Within r²SCAN, Hf2ZrCo (Cmc21) is found to have a near-Fermi-level density of states (DOS, window half-width ≈ 0.4 eV) of 1.121 states/eV per atom and an energy of mixing ΔE_mix (reference states: Zr3Co and Hf3Co, both in space group Cmcm) of 5.059 meV/atom.